| Compound | Symmetry | Method | Remark | Bulk modulus K [GPa] | experiment |
|---|---|---|---|---|---|
| CuGaS2 | Cc | r2SCAN | - | 86 | CuGaS2 (chalcopyrite, I-42d): bulk modulus = 96 GPa |
| Cu2Ga2SSe3 | C2 | SevenNet-0 (machine-learned potential) | - | 61 | - |
| In2Ga3AsP4 | R3m | PBEsol | - | 72 | - |
| PtInSn | F-43m | PBEsol | - | 108 | - |
| K2ScTlI6 | R3 | PET-OMAD-S (machine-learned potential) | - | 12 | - |
| CoCuAl4 | R-3m | PBEsol | - | 111 | - |
| Cd3As2O8 | P-1 | MACE-MPA-0 (machine-learned potential) | - | 53 | - |
| Ca2La2Ir3RuSn4 | Fmm2 | PET-MAD-S 1.6 (machine-learned potential) | - | 62 | - |
| Lu3Si2N3O4 | I-4m2 | PBEsol | - | 233 | - |
| Pd8NiPt | Cmmm | PBEsol | - | 212 | - |
| Rh4SiP | R-3m | PBEsol | - | 241 | - |
| Cu2CaGeSe4 | I-42m | PET-MAD-S 1.6 (machine-learned potential) | - | 52 | - |
| AgCo2Al3 | P4/mmm | PBEsol | - | 151 | - |
| Ti3NbC4 | R-3m | PBEsol | - | 280 | - |
| Nb2GaP | R-3m | PBEsol | - | 151 | - |
| Zr3CuAu2Ga3Sn3 | P-1 | r2SCAN | - | 113 | - |
| BiTeS2 | C2 | PET-OMat-S+D3(BJ) (machine-learned potential) | - | 20 | - |
| TaZr3C2N2 | Cmmm | PBEsol | - | 279 | - |
| ordered CdS0.25Se0.75 | P-4m2 | PBEsol | - | 55 | - |
| AgAuCd2Ga2Te6 | P1 | PBEsol | doubtful: it relaxed to a cell whose proportions differ from the given one's by over 8% | 47 | - |
| BNbO4 | F-43m | PBEsol | - | 133 | - |
| PtRh3Cu2Al6 | I4mm | PBEsol | - | 179 | - |
| In2Al5As5P2 | R3m | PBEsol | - | 70 | - |
| NiSbAs | P2_1/c | r2SCAN | - | 109 | - |